Computed values

1. MoRh6Si in P4/mmm: DFT (PBEsol) volume 13.5 Å³ per atom
2. tetragonal Hf2MnAu in #123: hybrid DFT (HSE06) volume 17.7 Å³ per atom
3. tetragonal Mg4SnSb in #123: MACE-MPA-0 (machine-learned potential) volume 26.3 Å³ per atom
4. hexagonal Sc2MoB6 in #191: OFR2 volume 9.3 Å³ per atom
5. orthorhombic Cs2KNaOI2 in #71: DFT (r2SCAN) volume 38.1 Å³ per atom
6. rhombohedral CsBiS2 in #166: vdW-DF-C09 volume 30.0 Å³ per atom
7. rhombohedral KNaLiAs in #160: DFT (PBEsol) volume 27.4 Å³ per atom
8. monoclinic Sn3Pb3S2Se4 in #5: r2SCAN+SOC volume 27.7 Å³ per atom